First-principles data

| Formula | Symmetry | Theory | Volume per atom [Å^3/atom] |
|---|---|---|---|
| orthorhombic Sc3ZnC | Imma, orthorhombic | r2SCAN meta-GGA | 18 |